Calculated properties

BEEF-vdW predicts that NiWSe₄ (P2/c, #13) has an electronic DOS in a window of about ±0.4 eV centered on the Fermi energy of 0.697 states/eV per atom.
r2SCAN+D4 gives ordered Sr₂.₅Ca₀.₅Ag₂Zn (C2/m, #12) a V/N of 28.4 Å^3/atom.
AM05 predicts that Ba₂CuO₂F (R-3m, #166) has a mean clamped-ion dielectric constant of 3.630, an orientationally averaged refractive index in the long-wavelength limit of 1.905 and an extraordinary minus ordinary refractive index of -0.124.
CAM-B3LYP gives V₂MoO₈ (Cmm2, #35) a calculated smallest direct gap of 5.660 eV.
LDA (VWN) gives NiRu (P4/mmm) (on the lattice of NiPt) a magnetization M of 0.00 Bohr magnetons per atom.
AM05 gives rutile RuO₂ (+1.5% uniaxial strain along [100]) an electronic DOS in a window of about ±0.2 eV centered on the Fermi energy of 0.589 states/eV per atom, an E_strained − E_unstrained of 0.576 meV/atom and a tension-positive uniaxial stress of 1.283 GPa.
OFR2 predicts that FeCoB₂ (Imm2, #44) has an electronic DOS in a window of about ±0.2 eV centered on the Fermi energy of 0.489 states/eV per atom and an average Fermi velocity of 2.646 10⁵ m/s.
DFT-r2SCAN gives ordered Cd₀.₅Mg₀.₅Se (P4/mmm, #123) (remark: without LO-TO splitting) a highest Γ-point phonon frequency of 176 1/cm.
revTPSS predicts that PdCu₃ (Pmm2, #25) (remark: doubtful: it includes the strain energy of another functional's geometry) has a formation energy per atom of -0.05 eV per atom.
r2SCAN-L gives Ba₄C₃F (Pm-3m, #221) (on the lattice of Ba4O3F) a calculated E_gap of 0.00 eV.
HSE03 gives SnC (Imm2, #44) (on the lattice of GeC) a calculated E_gap of 0.00 eV.
DFT-r2SCAN predicts that ordered Mg₂.₅Cd₀.₅Pt₂Au (I4/mmm, #139) (at 15 GPa) has a minimum optical phonon frequency ω_min at the Γ point (imaginary modes negative) of 75.87 1/cm.
DFT-PBEsol gives MgMo₂Si₂ (P4/mbm, #127) (remark: doubtful) an intrinsic resistivity at 300 K of 49.1 μΩ-cm.
PET-OMAD-S (machine-learned potential) predicts that Ti₂Ru₃PtAl₂ (P4/mmm, #123) has a polycrystalline shear modulus in the Voigt-Reuss-Hill approximation of 103.6 GPa, a VRH-averaged elastic modulus E of 265.8 GPa, an elastic stiffness coefficient c11 of 347.7 GPa, an elastic stiffness coefficient c12 of 140.9 GPa, an elastic stiffness coefficient c13 of 118.2 GPa and an elastic stiffness coefficient c33 of 383.1 GPa.
DFT-r2SCAN gives HfMoTi₂N₄ (Pmm2, #25) an electronic DOS in a window of about ±0.2 eV centered on the Fermi energy of 0.479 states/eV per atom.
DFT-HSE06 gives cubic SrF2 (Fm-3m) a calculated E_gap of 9.00 eV.